Calculated properties

r²SCAN+rVV10 predicts that Mg9Sb2AsN3 in No. 123 has a volume of 15.8 Å3/atom.
r2SCAN predicts that Ti2SiC in P63/mmc has a volume of 12.9 Å3/atom.
r2SCAN gives La3AlO6 in No. 36 a volume of 15.6 Å3/atom.
HSE06+D3 gives Hg2(BF4)F3 in R-3m a volume of 15.6 Å3/atom.